Computed values

Ti2AuAl (100) surface (I4/mmm) | DFT (r2SCAN) | electron work function: 3.92 eV